With DFT-HSE06, we obtain for SiGe (P3m1) a theoretical widest gap near the Fermi level of 1.175 eV and a theoretical gap between filled and empty levels of 1.175 eV. In the lab, Si0.5Ge0.5 (alloy, amorphous) shows an optical gap of 1.43 eV (film, hydrogenated a-Si,Ge:H, about 50 at.% Ge, magnetron sputtered, Tauc plot). Calculations on a (101̄0)-oriented wurtzite indium monoarsenide surface (7.6 Å thick layer) with MACE-MPA-0 (machine-learned potential) yield a surface energy of 0.42 J/m². Experiment gives InAs (F-43m) a surface energy of 0.43 J/m² (single crystal, (110) face, indentation). Calculations on CaBe₂Ge₂ (Cmme) with PBE+D3(BJ) yield a density of states within about 0.4 eV of the Fermi level of 0.148 states/eV per atom. With DFT-r2SCAN, we obtain for a (110)-oriented MnFePdNi surface (P4mm) (7.6 Å thick layer) a work function of 4.44 eV. Calculations on a (112̄0)-oriented In₄NPAs₂ surface (R3m) (6.1 Å thick layer) with DFT-r2SCAN yield a theoretical smallest direct gap of 0.922 eV. With rev-vdW-DF2, we obtain for a (112̄0)-oriented InAlPAs surface (P3m1) (8.2 Å thick layer) (remark: doubtful: it includes the strain energy of another functional's geometry) a surface energy of 0.61 J/m². Calculations on a Mn_{Cu} center in CuAu₇ (Fm3̄m) (1 of 4 replaced) with DFT-PBE yield a density of states within about 0.4 eV of the Fermi level of 0.330 states/eV per atom, a spin polarisation near the Fermi level of -8.09 %, a net spin moment of the cell of 4.694 μB and a largest spin moment on one atom of 4.241 μB. With DFT-PBEsol, we obtain for a neutral V_{Pd} center in Heusler LiPd₂Ge (Fm3̄m) (calculated in a cell of 32 atoms) a density of states within about 0.4 eV of the Fermi level of 0.390 states/eV per atom. Calculations on a (101̄0)-oriented Co₂NiSi₆ surface (P3̄m1) (6.5 Å thick layer) with DFT-PBE (remark: doubtful: it includes the strain energy of another functional's geometry) yield a surface energy of 1.81 J/m². With rev-vdW-DF2, we obtain for a neutral Mo vacancy (next to 3 S and 3 Te) in Mo2STe3 (P3m1) (24-atom cell) a mean outward shift of the defect site's first shell of neighbours of -0.025 Å and a largest shift of a host atom of 0.159 Å. With DFT-HSE06, we obtain for Ge2TeS (Pm) (remark: doubtful: it includes the strain energy of another functional's geometry) an energy of mixing from GeTe and GeS in the R3m structure of -45.63 meV/atom. Calculations on a B_{Si} center in α-quartz silicon(IV) oxide (1 of 9 replaced) with DFT-r2SCAN yield a net spin moment of the cell of 1 μB and a largest spin moment on one atom of 0.260 μB. With DFT (LDA), we obtain for a (11-20) film of Li (about 8 Å thick) a theoretical band gap of 0.00 eV. With HSE03, we obtain for Sn2GeSiO8 (C2/m) a theoretical band gap of 2.65 eV. Calculations on a neutral Fᵢ center in tantalum(IV) carbide (F4̄3m) (calculated in a cell of 32 atoms) with DFT-PBE yield a largest shift of a host atom of 0.083 Å. With PBE+D3(BJ), we obtain for a Mg_{In} center in K₂NaInP₂ (C2/c) (1 of 4 replaced) (remark: doubtful: it includes the strain energy of another functional's geometry) a substitution energy of 0.06 eV.